DFT results

formula & symmetry & case & functional & remark & result \\
\hline
KMgMnCl6 & C2/c, No. 15 & at T = 300 K & r2SCAN+U+rVV10 & - & median speed (heat carriers along the best direction) 1.5 km/s; median lifetime (heat carriers along the best direction) 2.6 ps \\
LaIrGe3 & I4mm, No. 107 & - & r2SCAN+SOC & The undoped crystal's own electrons and holes change the coefficient by 10 μV/K or more up to 10²¹ per cm³ at 300 K, up to 10²¹ at 600 K and up to 10²¹ at 900 K, and the second set's often at heavier doping and lower temperature too. Those values hang on the overlap, and on giving electrons and holes the same relaxation time. HSE06 gives these bands no gap & undoped Seebeck coefficient (a, 300 K) 0 μV/K; undoped Seebeck coefficient (a, 600 K) -1 μV/K; undoped Seebeck coefficient (a, 900 K) -3 μV/K; undoped Seebeck coefficient (c, 300 K) 6 μV/K; undoped Seebeck coefficient (c, 600 K) 11 μV/K; undoped Seebeck coefficient (c, 900 K) 16 μV/K \\